At the HSE06 + spin-orbit coupling level, electrons in SrCaS2 [R-3m] shows a thermopower at 900 K for a doping level of 1e+18 cm⁻³ of -637 μV K⁻¹, a thermopower at 900 K for a doping level of 1e+19 cm⁻³ of -439 μV K⁻¹, a thermopower at 900 K for a doping level of 1e+20 cm⁻³ of -246 μV K⁻¹ and a thermopower at 900 K for a doping level of 1e+21 cm⁻³ of -89 μV K⁻¹.
According to r²SCAN + spin-orbit coupling, holes in TaRuP [No. 62] (remark: The undoped crystal's own electrons and holes change the coefficient by 10 μV/K or more up to 10²¹ per cm³ at 300 K, up to 10²¹ at 600 K and up to 10²¹ at 900 K, and the second set's often at heavier doping and lower temperature too. Those values, of which some even have their sign reversed, hang on the overlap, and on giving electrons and holes the same relaxation time. r2SCAN can close a real gap. HSE06 gives these bands no gap) has a thermopower at 900 K for a doping level of 1e+18 cm⁻³ of -5 μV K⁻¹, a thermopower at 900 K for a doping level of 1e+19 cm⁻³ of -5 μV K⁻¹, a thermopower at 900 K for a doping level of 1e+20 cm⁻³ of -5 μV K⁻¹ and a thermopower at 900 K for a doping level of 1e+21 cm⁻³ of 0 μV K⁻¹.
According to r²SCAN + spin-orbit coupling, holes in diindium pentatelluride [No. 87] (remark: The undoped crystal's own electrons and holes change the coefficient by 10 μV/K or more up to 10¹⁸ per cm³ at 900 K, and the second set's often at heavier doping and lower temperature too. Those values hang on the gap, and on giving electrons and holes the same relaxation time. r2SCAN usually makes a gap too narrow. HSE06 gives these bands a gap of 1.45 eV) has a thermopower at 900 K for a doping level of 1e+18 cm⁻³ of 638 μV K⁻¹, a thermopower at 900 K for a doping level of 1e+19 cm⁻³ of 518 μV K⁻¹, a thermopower at 900 K for a doping level of 1e+20 cm⁻³ of 321 μV K⁻¹ and a thermopower at 900 K for a doping level of 1e+21 cm⁻³ of 127 μV K⁻¹.
At the r²SCAN + spin-orbit coupling level, holes in CsDyS$_2$ [No. 194] shows a thermopower at 900 K for a doping level of 1e+18 cm⁻³ of 750 μV K⁻¹, a thermopower at 900 K for a doping level of 1e+19 cm⁻³ of 551 μV K⁻¹, a thermopower at 900 K for a doping level of 1e+20 cm⁻³ of 356 μV K⁻¹ and a thermopower at 900 K for a doping level of 1e+21 cm⁻³ of 181 μV K⁻¹.
At the r²SCAN + spin-orbit coupling level, negative charge carriers (e⁻) in In$_2$Se$_5$ [No. 9] shows a thermopower at 900 K for a doping level of 1e+18 cm⁻³ of -553 μV K⁻¹, a thermopower at 900 K for a doping level of 1e+19 cm⁻³ of -358 μV K⁻¹, a thermopower at 900 K for a doping level of 1e+20 cm⁻³ of -189 μV K⁻¹ and a thermopower at 900 K for a doping level of 1e+21 cm⁻³ of -93 μV K⁻¹.
At the HSE06 + spin-orbit coupling level, holes in Cu9SbAs2S12 [I-42m] shows a thermopower at 900 K for a doping level of 1e+18 cm⁻³ of 71 μV K⁻¹, a thermopower at 900 K for a doping level of 1e+19 cm⁻³ of 389 μV K⁻¹, a thermopower at 900 K for a doping level of 1e+20 cm⁻³ of 312 μV K⁻¹ and a thermopower at 900 K for a doping level of 1e+21 cm⁻³ of 137 μV K⁻¹.
According to HSE06 + spin-orbit coupling, negative charge carriers (e⁻) in Ba$_2$GeAs$_2$ [No. 14] has a thermopower at 900 K for a doping level of 1e+18 cm⁻³ of -490 μV K⁻¹, a thermopower at 900 K for a doping level of 1e+19 cm⁻³ of -456 μV K⁻¹, a thermopower at 900 K for a doping level of 1e+20 cm⁻³ of -262 μV K⁻¹ and a thermopower at 900 K for a doping level of 1e+21 cm⁻³ of -76 μV K⁻¹.
According to HSE06 + spin-orbit coupling, negative charge carriers (e⁻) in Sr$_2$CaP$_2$ [No. 36] has a thermopower at 900 K for a doping level of 1e+18 cm⁻³ of -575 μV K⁻¹, a thermopower at 900 K for a doping level of 1e+19 cm⁻³ of -379 μV K⁻¹, a thermopower at 900 K for a doping level of 1e+20 cm⁻³ of -203 μV K⁻¹ and a thermopower at 900 K for a doping level of 1e+21 cm⁻³ of -104 μV K⁻¹.
According to HSE06 + spin-orbit coupling, holes in Sc$_2$O$_2$Se [No. 194] has a thermopower at 900 K for a doping level of 1e+18 cm⁻³ of 620 μV K⁻¹, a thermopower at 900 K for a doping level of 1e+19 cm⁻³ of 422 μV K⁻¹, a thermopower at 900 K for a doping level of 1e+20 cm⁻³ of 233 μV K⁻¹ and a thermopower at 900 K for a doping level of 1e+21 cm⁻³ of 99 μV K⁻¹.
According to HSE06 + spin-orbit coupling, holes in magnesium hexafluoroantimonate [No. 2] (remark: The holes are so heavy that they may hop rather than move in bands, which the calculation assumes) has a thermopower at 900 K for a doping level of 1e+18 cm⁻³ of 909 μV K⁻¹, a thermopower at 900 K for a doping level of 1e+19 cm⁻³ of 711 μV K⁻¹, a thermopower at 900 K for a doping level of 1e+20 cm⁻³ of 512 μV K⁻¹ and a thermopower at 900 K for a doping level of 1e+21 cm⁻³ of 315 μV K⁻¹.
According to HSE06 + spin-orbit coupling, negative charge carriers (e⁻) in Au$_2$B$_2$SeS$_3$ [No. 5] has a thermopower at 900 K for a doping level of 1e+18 cm⁻³ of -513 μV K⁻¹, a thermopower at 900 K for a doping level of 1e+19 cm⁻³ of -319 μV K⁻¹ and a thermopower at 900 K for a doping level of 1e+20 cm⁻³ of -161 μV K⁻¹.
At the r²SCAN + spin-orbit coupling level, negative charge carriers (e⁻) in aluminium orthovanadate [No. 63] shows a thermopower at 900 K for a doping level of 1e+18 cm⁻³ of -900 μV K⁻¹, a thermopower at 900 K for a doping level of 1e+19 cm⁻³ of -702 μV K⁻¹, a thermopower at 900 K for a doping level of 1e+20 cm⁻³ of -503 μV K⁻¹ and a thermopower at 900 K for a doping level of 1e+21 cm⁻³ of -304 μV K⁻¹.
At the HSE06 + spin-orbit coupling level, holes in Sr2CdAs2 [Cmc21] shows a thermopower at 900 K for a doping level of 1e+18 cm⁻³ of 618 μV K⁻¹, a thermopower at 900 K for a doping level of 1e+19 cm⁻³ of 423 μV K⁻¹, a thermopower at 900 K for a doping level of 1e+20 cm⁻³ of 239 μV K⁻¹ and a thermopower at 900 K for a doping level of 1e+21 cm⁻³ of 101 μV K⁻¹.
At the r²SCAN + spin-orbit coupling level, electrons in Sr7H12Cl2 [P-6] shows a thermopower at 900 K for a doping level of 1e+18 cm⁻³ of -818 μV K⁻¹, a thermopower at 900 K for a doping level of 1e+19 cm⁻³ of -619 μV K⁻¹, a thermopower at 900 K for a doping level of 1e+20 cm⁻³ of -421 μV K⁻¹ and a thermopower at 900 K for a doping level of 1e+21 cm⁻³ of -222 μV K⁻¹.
According to HSE06 + spin-orbit coupling, holes in B2S2O9 [C2] has a thermopower at 900 K for a doping level of 1e+18 cm⁻³ of 843 μV K⁻¹, a thermopower at 900 K for a doping level of 1e+19 cm⁻³ of 644 μV K⁻¹, a thermopower at 900 K for a doping level of 1e+20 cm⁻³ of 446 μV K⁻¹ and a thermopower at 900 K for a doping level of 1e+21 cm⁻³ of 250 μV K⁻¹.
According to r²SCAN + spin-orbit coupling, negative charge carriers (e⁻) in SrAlSiN$_3$ [No. 4] has a thermopower at 900 K for a doping level of 1e+18 cm⁻³ of -768 μV K⁻¹, a thermopower at 900 K for a doping level of 1e+19 cm⁻³ of -570 μV K⁻¹, a thermopower at 900 K for a doping level of 1e+20 cm⁻³ of -374 μV K⁻¹ and a thermopower at 900 K for a doping level of 1e+21 cm⁻³ of -187 μV K⁻¹.